Computed values

- C3Si (P-4m2), -1% biaxial strain in the (001) plane: hybrid DFT (HSE06) calculated energy band gap 2.06 eV
- MgSiN2 (magnesium silicon nitride) (R3m), -1.5% biaxial strain in the (0001) plane: DFT (PBE) E(ε) − E(0) 6.235 meV atom⁻¹, average in-plane stress (tensile positive) -6.036 GPa
- NaCl-type scandium antimonide, +2% uniaxial strain along [001]: revPBE DOS within ~0.2 eV of EF 0.179 states/eV per atom, average band velocity magnitude at EF 6.296 10⁵ m/s, E(ε) − E(0) 3.844 meV atom⁻¹, uniaxial stress (tension positive) 2.440 GPa
- HfZrNb2Se8 (P2/m): DFT (PBE) DOS within ~0.4 eV of EF 0.748 states/eV per atom
- Sr2TiSnO6 (Pmm2): DFT (PBE) mass per unit volume 5.543 g/cm^3, mean distance to the closest neighbouring atom 2.110 angstrom, unit-cell parameter a 4.026 angstrom, unit-cell edge length b 8.009 angstrom, lattice parameter c 4.068 angstrom, ⟨dNN⟩ (Sr site, 12-fold coordination) 2.854 angstrom
- Ba2RuSnO6 (P4/mmm), +2% uniaxial strain along [100]: DFT (PBE) volume per atom 14.1 Å³ per atom
- gamma-dicalcium silicate, -4.5% biaxial strain in the (001) plane: rigid-ion Morse (force field) E(ε) − E(0) 26.09 meV atom⁻¹, average in-plane stress (tensile positive) -7.115 GPa
- In8N7Sb (Cm): hybrid DFT (HSE06) calculated energy band gap 0.00 eV
- ScInN2 (P4/mmm): DFT (PBEsol) directional harmonic mean hole mass ⟨1/mh*⟩⁻¹ 0.508 m0, Hill shear modulus 121.1 GPa, E_Hill 300.8 GPa, c11 383.2 GPa, c12 82.30 GPa
- WSe3 (tungsten triselenide) (P6/mmm): DFT (LDA) volume per atom 31.8 Å³ per atom
- MgZnGa4O8 (F-43m): DFT (r2SCAN) (remark: doubtful: it includes the strain energy of another functional's geometry) enthalpy of formation -2.23 eV/atom
- GaAl3N4 (Pm), Pm order with 42% unlike pairs: DFT (PBEsol) configurational energy relative to the ordered Pm structure containing 38% unlike pairs 0.410 meV atom⁻¹
- Ta2HfC3 (I4/mmm): DFT (PBEsol) enthalpy of formation -0.80 eV/atom
- α-iron disilicide, +1.5% uniaxial strain along [100]: DFT (PBE) (remark: doubtful: differences from other cells or methods may come from unequal k-meshes, smearings or other settings; without LO-TO splitting) ω_max(Γ) 540 cm^-1
- Ba3SrTa2O9 (P-3m1), -0.8% biaxial strain in the (11-20) plane: DFT (PBEsol) me* 0.67 m0
- CaCdF4 (P4/mmm): revPBE me* 0.53 m0